GGA-PBEsol run on TiZr2Pt (space group Ama2) (remark: without LO-TO splitting) finished: highest Γ-point phonon frequency = 271 cm^-1
GGA-PBEsol run on AuP (space group Imma) (remark: doubtful) finished: unit cell dimension b = 8.969 Å
PET-OMAD-S (machine-learned potential) run on Sn4S5 (space group I4/m), +2.4% biaxial strain parallel to (110) finished: strain energy per atom = 7.086 meV/atom, average in-plane stress (tensile positive) = 1.960 GPa
LDA run on Sn2Bi2Te5 (space group P-3m1) finished: direction-averaged hole mass mh (harmonic mean) = 0.157 m_e, isotropic shear modulus μ (Hill approximation) = 27.59 GPa, isotropic Young's modulus in the Voigt–Reuss–Hill (VRH) scheme = 68.01 GPa, second-order elastic constant C11 = 85.02 GPa, second-order elastic constant C12 = 20.11 GPa
HSE06 run on NbV3C4 (space group Pmm2) finished: min. optical phonon freq. at Γ (imag. as negative) = 130.1 cm^-1
GGA-PBEsol run on CdBe3S3Se (space group Pmm2), +1.5% uniaxial strain along [100] finished: calculated lowest direct bandgap = 2.482 eV
GGA-PBEsol run on SrCuSeF (space group P4/nmm), +2% uniaxial strain parallel to [110] finished: min. optical phonon freq. at Γ (imag. as negative) = 39.66 cm^-1
r²SCAN+D3(BJ) run on Sr2AsPS6 (space group R3) (remark: without LO-TO splitting) finished: highest Γ-point phonon frequency = 589 cm^-1